First-principles data

1. Ag₄Se₃S in No. 6: r2SCAN-L (remark: doubtful: the cell and its end members may not have kept one structure) energy of mixing from AgSe and AgS in the C2/m structure 3.628 meV/atom